{"compound": "rhombohedral LaAgTi2O6", "space_group": "No. 155", "method": "G0W0 with the Bethe-Salpeter equation (from r2SCAN)", "lowest zero-momentum exciton energy E_X (G0W0/BSE) [eV]": 3.08, "computed E_b of the optical-gap exciton [eV]": 0.25}
{"compound": "CaHgTi2O6", "space_group": "I-42m", "method": "G0W0 with the Bethe-Salpeter equation (from r2SCAN)", "lowest zero-momentum exciton energy E_X (G0W0/BSE) [eV]": 2.63, "computed E_b of the optical-gap exciton [eV]": 0.16}